Calculated properties

Compound; Space group; Method; Result
orthorhombic Rb₂LiPSe₄; Fddd; r²SCAN+rVV10 shifted to the HSE06 gap; "RI at 589 nm (along a) 2.14; b-axis refractive index at 589 nm 2.16; index of refraction for c-polarized light (589 nm) 2.15"
monoclinic YRhO₃; C2/c; r²SCAN shifted to the HSE06 gap; "index of refraction at 589 nm for light polarized 12° from the c-axis 2.81; b-axis refractive index at 589 nm 2.86; refractive index at 589 nm in a direction 32° from the a axis 2.90"
Tl2MoI2Cl4; C2/m; r²SCAN+U+rVV10 shifted to the HSE06 gap; "refractive index at 589 nm in a direction 12° from the a axis 2.36; index of refraction at 589 nm for light polarized 22° from the c-axis 2.44; b-axis refractive index at 589 nm 2.47"
monoclinic Fr₃GaO₃; C2/m; r²SCAN+rVV10 shifted to the HSE06 gap; "refractive index at 589 nm in a direction 36° from the a axis 1.90; b-axis refractive index at 589 nm 1.94; index of refraction at 589 nm for light polarized 53° from the c-axis 1.96"